First-principles data

| compound | space group | system | theory | remark | result |
|---|---|---|---|---|---|
| rhombohedral BaTiO3 | R3m | +2% uniaxial strain along [0001], other dimensions held | DFT (PBE) | - | mean distance to the closest neighbouring atom 2.053 angstrom; shortest O–X distance (X in the first shell) 1.863 angstrom; maximum first-shell O–neighbour separation r_max 1.863 angstrom |
| Y3Sc2InN6 | Cm | - | DFT (PBEsol) | - | theoretical bandgap 0.55 eV |
| WMoSSe3 | Cm | - | r2SCAN+rVV10 | doubtful: it includes the strain energy of another functional's geometry | formation energy per atom -0.75 eV atom⁻¹ |
| IrPt2NiSi4 | Pm | - | DFT (PBEsol) | - | formation energy per atom -0.72 eV atom⁻¹ |
| Si4GeC3 | P-43m | - | DFT-LDA | doubtful | density of states N(E) averaged over approximately E_F ± 0.2 eV 0.113 states/eV per atom |
| Ge4S2SeTe | Pm | - | rev-vdW-DF2 | - | formation energy per atom -0.25 eV atom⁻¹ |
| KLaHfNbO6 | F-43m | - | DFT (r2SCAN) | - | density of states N(E) averaged over approximately E_F ± 0.2 eV 0.259 states/eV per atom |
| NiAs-type MnSe | P63/mmc | - | PBE+U | - | magnetic moment 0.00 μ_B/atom |